Computed values

Mo(110), with half a layer of O in threefold hollows (2×1), surface O atom (bonded to 3 Mo, and to Al of the adsorbate; 0.1 Å above the adsorbate-free surface's top heavy atom) beside intact adsorbed AlMe3, coverage 0.89 per nm² / RPBE ΔSCF on r2SCAN+rVV10 geometries (remark: its lab check passed, but had no case like this; at best metastable, as a reacted form is lower) / core-level O 1s binding energy (from the Fermi level, calibrated to one measured line): 530.81 eV
surface decomposition of SiBrI* to SiI* + Br* on the Si termination of tetragonal-phase MoSi₂(112) / RPBE//rev-vdW-DF2 (remark: not checked against measurements; the surface itself rearranges) / reaction energy (each species adsorbed separately): -0.47 eV
Cl-covered Al(100) at a coverage of 12.6 Cl atoms/nm², starting from the clean surface, periodic surface cell, 1.27 nm² in area / r2SCAN+rVV10 (remark: a rebuilt layer, which a real surface needn't reach) / mean Bader charge before the modification (lifted surface Al bonded to 4 Cl of the added atoms): 0.00 e / mean Bader charge after the modification (lifted surface Al bonded to 4 Cl of the added atoms): 2.47 e / mean length of the intact back bonds to Al before the modification (lifted surface Al bonded to 4 Cl of the added atoms): 2.822 Å / mean length of the intact back bonds to Al after the modification (lifted surface Al bonded to 4 Cl of the added atoms): 3.426 Å
monoclinic HfO₂, space group P21/c, doped with gadolinium (6.25% of cation sites) and containing 1.56% compensating oxygen vacancies, Hf₃₀Gd₂O₆₃ SQS supercell, one configuration, matched to the polar phase's (001) plane at 0% biaxial strain, own lowest-energy orientation / r2SCAN+rVV10 (remark: not checked against measurements) / shortest edge of the pseudocubic cell: 5.036 Å / middle edge of the pseudocubic cell: 5.251 Å / longest edge of the pseudocubic cell: 5.284 Å
low-density a-InGaZnO₄ (ρ = 5.24 g/cm³), O atom (bonded to 3 In and 1 Ga; 2.86 Å from the defect) at an O vacancy holding two H (charge 0; as two H on metals; the missing O was bonded to 2 Ga and 1 Zn; nearest metals Ga at 1.9 Å, Zn at 2.1 Å, Ga at 2.2 Å, In at 3.4 Å and Ga at 3.7 Å) / r²SCAN (remark: such values missed their lab check; a learned potential made the glass) / quadrupole coupling C_Q of ¹⁷O: 2.51 MHz / field-gradient asymmetry η: 0.27
antiperovskite Ti₃AlC, after r2SCAN structural relaxation / r²SCAN (remark: the lattice has imaginary phonons at 295 K in one or more functionals) / product ρλ of resistivity and mean free path (constant mean free path): 16.4 ×10⁻¹⁶ Ω m²
cyclo-C(CHCH₃)CHCHCHCH_ads at the Al/Ni-terminated NiAl(110) surface / rev-vdW-DF2 (remark: this method missed its lab check) / adsorption energy (negative if bound): -1.34 eV / formation energy (against CH4(g) and H2(g)): 6.94 eV
the aqueous oxidation of the Ge-Ge bond of GeH2F-GeH3 (a cluster model of germanium) by HO2⁻, 3 further explicit waters, etchant at 1 mol/L, multistep oxidation / ωB97M-V/SMD//B3LYP-D4 (remark: this method missed its lab check) / Gibbs energy of the reactant complex relative to the separated reactants (25 °C): 21.5 kJ/mol / Gibbs energy of the first transition state relative to the separated reactants (Ge-O forms and 2 H transfers, 25 °C): 29.9 kJ/mol / Gibbs energy of the intermediate relative to the separated reactants (adduct, 25 °C): -13.2 kJ/mol / Gibbs energy of the product complex relative to the separated reactants (25 °C): -377.5 kJ/mol